Simulation summary

## triclinic AlCsC2S5O [#1]
HSE06 results
average S nearest-neighbor distance: 1.716 Å

## monoclinic Ca4Si2Se7S [#6]
r2SCAN results
average S nearest-neighbor distance: 2.142 Å
average Se nearest-neighbor distance: 2.276 Å

## BaSr2NiS4 [C2/c]
PBEsol results
remark: not the ground state
average S nearest-neighbor distance: 2.355 Å

## monoclinic Ag2CuC3N3S3 [#8]
r2SCAN results
average S nearest-neighbor distance: 1.657 Å

## triclinic CdNSe2S [#2]
r²SCAN+D3(BJ) results
average S nearest-neighbor distance: 1.675 Å

## triclinic AlNaP2Se3S3 [#1]
HSE06+D3 results
average S nearest-neighbor distance: 2.031 Å

## monoclinic Al2InSeS2 [#12]
r²SCAN+D3(BJ) results
average S nearest-neighbor distance: 2.311 Å
average Se nearest-neighbor distance: 2.395 Å

## monoclinic ZnSn2PbSe3S [#8]
r2SCAN results
average S nearest-neighbor distance: 2.418 Å
average Se nearest-neighbor distance: 2.540 Å

## monoclinic Au2P2SeS3 [#8]
r²SCAN+D3(BJ) results
average S nearest-neighbor distance: 2.113 Å
average Se nearest-neighbor distance: 2.159 Å

## monoclinic HgBa2S2Br2 [#12]
HSE06 results
average S nearest-neighbor distance: 2.312 Å

## monoclinic SnCuYSeS2 [#9]
PBEsol results
average S nearest-neighbor distance: 2.311 Å
average Se nearest-neighbor distance: 2.453 Å

## LaAuS3 [P21/m]
r2SCAN results
average S nearest-neighbor distance: 2.373 Å